crystal  symmetry  case  functional  remark  result  experimental value
hexagonal Al1 Cu1 Ni1 Zr1  P-6m2  -  MACE-MPA-0 (machine-learned potential)  -  wavenumber of the lowest-lying optical phonon at the Brillouin zone centre (negative if imaginary) 109.5 cm^-1  -
trigonal In1 S1 Sb1 Se2  P3m1  ultrathin sheet, 2 ML  HSE06+D3(BJ)  doubtful  electron affinity (EA) 4.3 eV  -
Nb2In5  P4/mbm  -  PET-OMAD-S (machine-learned potential)  -  wavenumber of the lowest-lying optical phonon at the Brillouin zone centre (negative if imaginary) 48.95 cm^-1  -
tetragonal La2 Mn1 Pt4 Si3  P-4m2  neutral missing La atom (v(La)), simulation box of 30 atoms  DFT (r2SCAN)  not the ground state  D(E) averaged from about 0.4 eV below to about 0.4 eV above EF 0.530 states/eV per atom; near-EF spin polarization -2.48 %; total spin moment ms of the cell 12.69 μB; largest on-site spin moment 4.085 μB  -
orthorhombic Ag2 Hg1 I2 Se1  Cmc21  -  mBJ  -  harmonic average of the effective mass of holes over crystal directions 4.149 mₑ  -
monoclinic Ga1 In6 Se3 Te4  Cm  neutral missing In atom (v(In)) (site 3 of 6), simulation box of 42 atoms  hybrid DFT (HSE06)  -  D(E) averaged from about 0.4 eV below to about 0.4 eV above EF 0.308 states/eV per atom  -
Ge  P43212  (100) surface, 11.9 Å film, hydrogen-capped  LAK  doubtful: it includes the strain energy of another functional's geometry  surface energy γ relative to the bulk crystal and gas-phase H2 0.240 J/m^2  -
hexagonal In1 Rh1 Y1  P-62m  (10-10) surface, 19.2 Å thin film  DFT (LDA)  -  work function φ 3.1 eV  -
InPO4  I-4  (100) surface, 7.8 Å film  BEEF-vdW  -  theoretical band-gap energy 3.4 eV  bulk InPO4 (orthorhombic, Cmcm): band gap = 4.5 eV
monoclinic Ge1 Hf1 N4 Si1  Cm  Sn dopant on a Hf site (Sn(Hf)) (6-fold site), substituted fraction x = 1/4  rev-vdW-DF2  doubtful: it includes the strain energy of another functional's geometry  energy of substitution 5.0 eV  -
Mn4Pd5Ag  P4/mmm  Fe substituting for Mn (next to 1 Ag, 5 Mn and 8 Pd), 12.5% Fe  DFT (PBEsol)  not the ground state  D(E) averaged from about 0.4 eV below to about 0.4 eV above EF 0.538 states/eV per atom; near-EF spin polarization -44.73 %; total spin moment ms of the cell 34.6 μB; largest on-site spin moment 3.969 μB  -
orthorhombic Al8 Cu1 Pt1 Rh2  C222  Co dopant on a Cu site (Co(Cu)), substituted fraction x = 1/4  DFT (r2SCAN)  doubtful: the cells may differ in a second way, such as a distortion that only some of them made, so their differences needn't come from the stated change  D(E) averaged from about 0.4 eV below to about 0.4 eV above EF 0.344 states/eV per atom  -